Simulation summary

gaseous Al(vinyl), name: vinylaluminium | ωB97M-V//ωB97X-D3(BJ) | Al 3s component of the MO emptied upon vertical ionization: 41 % | Al 3p component of the MO emptied upon vertical ionization: 25 % | C 2p component of the MO emptied upon vertical ionization: 21 % | C 2s component of the MO emptied upon vertical ionization: 5 % | H 1s component of the MO emptied upon vertical ionization: 4 % | root-mean-square orbital radius r_rms of the electron removed by vertical ionization: 1.8 Å
gaseous Al(OEt)2, name: diethoxoaluminium | ωB97M-V//ωB97X-D3(BJ) | Al 3s component of the MO emptied upon vertical ionization: 48 % | Al 3p component of the MO emptied upon vertical ionization: 26 % | O 2p component of the MO emptied upon vertical ionization: 14 % | vacated-MO fraction outside the free atoms' occupied AO shells (vertical ionization): 6 % | root-mean-square orbital radius r_rms of the electron removed by vertical ionization: 1.7 Å
gaseous Al(Me-amd), name: (N,N'-dimethylacetamidinato)aluminium | ωB97M-V//ωB97X-D3(BJ) | Al 3s component of the MO emptied upon vertical ionization: 51 % | Al 3p component of the MO emptied upon vertical ionization: 24 % | N 2p component of the MO emptied upon vertical ionization: 14 % | root-mean-square orbital radius r_rms of the electron removed by vertical ionization: 1.9 Å
gaseous Al(CF3), name: (trifluoromethyl)aluminium | ωB97M-V//ωB97X-D3(BJ) | Al 3s component of the MO emptied upon vertical ionization: 39 % | Al 3p component of the MO emptied upon vertical ionization: 23 % | F 2p component of the MO emptied upon vertical ionization: 12 % | C 2p component of the MO emptied upon vertical ionization: 12 % | C 2s component of the MO emptied upon vertical ionization: 8 % | vacated-MO fraction outside the free atoms' occupied AO shells (vertical ionization): 5 %